Task: estimate the r²SCAN result for YNiGe2 (Cmcm).
Answer: √⟨v_F²⟩ 5.82 10⁵ m/s

Task: estimate the r²SCAN result for Nb5Ge2B (I4/mcm).
Answer: √⟨v_F²⟩ 3.67 10⁵ m/s

Task: estimate the r²SCAN result for Zr5HTe4 (I4/m, no. 87).
Answer: √⟨v_F²⟩ 3.98 10⁵ m/s and ωp,max/ωp,mid (r2SCAN) 1.2